formula; symmetry; system; method; remark; magnetization M [μB/atom]
RuCrO4; Cmmm; -; DFT-PBEsol; -; 0.33
(110) AlCo2Ir surface; P4/mmm, tetragonal; film 5.5 angstroms in thickness; r²SCAN+rVV10; -; 1.07
(001) Ni2PtCo2 surface; C2/m, monoclinic; film 8.1 angstroms in thickness; DFT-HSE06; doubtful: the run may have ended in a false, metastable or unconverged electronic or spin state; 1.36
Ni2Pt; C2/m, monoclinic; -; DFT (LDA); -; 0.55
(11-20) IrMnLiO6 surface; P312, trigonal; film 10.0 angstroms in thickness; DFT-PBEsol; doubtful; 0.11
(110) Mn3Nb2Ta surface; P4/mmm, tetragonal; film 6.4 angstroms in thickness; DFT-PBEsol; -; 0.41
Ni2P2O7; C2/m; (110) surface, 14.9 Å film; vdW-DF-cx; not the ground state; 0.36
CoIr3Ru; -; (001) film, ~10 Å thick, indexed on the ordered crystal's axes; DFT (LDA); -; 0.22
molybdenum dioxide (MoO2); -; (111) film, approximately 8 Å thick; DFT-r2SCAN; -; 0.67
(100) Sn2Zn2Eu surface; P4/nmm, tetragonal; film 6.8 angstroms in thickness; HISS; -; 1.42
(111) RuRb2I6 surface; Fm-3m, cubic; film 19.1 angstroms in thickness; r²SCAN+rVV10; -; 0.22
(100) BiMnCuSe3 surface; P21/m, monoclinic; film 15.1 angstroms in thickness; DFT-r2SCAN; not the ground state; 0.83
Sn3V2S10; C2/m, monoclinic; sheet, N = 2 layers; HSE06+D3(BJ); -; 0.13
GaCoMo; I4mm, tetragonal; -; vdW-DF2; -; 0.10
NiPt2; I4/mmm, tetragonal; -; rVV10; -; 0.51
(11-20) SnNiMn surface; P63/mmc, hexagonal; film 4.3 angstroms in thickness; r²SCAN+rVV10; -; 1.51
CoCrV2; P4/mmm, tetragonal; -; PBEsol+SOC; -; 0.22
Fe6MnGe6; P6/mmm, hexagonal; -; DFT-PBEsol; -; 0.93
(001) Ni6Fe5Ge surface; Immm, orthorhombic; film 15.7 angstroms in thickness; DFT-HSE06; doubtful: the cells may be in different spin or electronic states, so their differences needn't come from the stated change; 1.56
RuNiLaBaO6; I-4, tetragonal; -; DFT-PBEsol; -; 0.49
Al5Co4Mn; P4/mmm, tetragonal; -; PBEsol+SOC; -; 0.17
LuFeNO; P4/mmm; -; PBEsol+SOC; -; 0.94
α-TiCl3; R-3; sheet, 2 layers; r²SCAN+rVV10; -; 0.25
CeIr2Ge2; P4/nmm; (100) surface, 6.3 Å film; DFT-PBEsol; doubtful: the cell's symmetry or starting geometry may have kept it from a lower structure; 0.13
CmO2; Fm-3m; (311) surface, 9.7 Å film; DFT-PBEsol; -; 2.00
Ir2CaO6; P-31m, trigonal; -; DFT (LDA); -; 0.22
(11-20) Ni2SrF6 surface; P-31m, trigonal; film 5.2 angstroms in thickness; DFT-HSE06; -; 0.44
(010) CrCuBaTe3 surface; P21/m, monoclinic; film 10.5 angstroms in thickness; r²SCAN+rVV10; -; 0.50
Ir2CoPt; P4mm; (110) surface, 3.8 Å film; DFT-r2SCAN; -; 0.58
Co6U3ScGe2; P3m1, trigonal; -; AM05; -; 0.09
(100) FeIrCaGe2 surface; I-4m2, tetragonal; film 6.1 angstroms in thickness; SOGGA; -; 0.44
(10-10) Ga3MnCa3Ge2 surface; P-62m, hexagonal; film 6.0 angstroms in thickness; DFT-HSE06; -; 0.46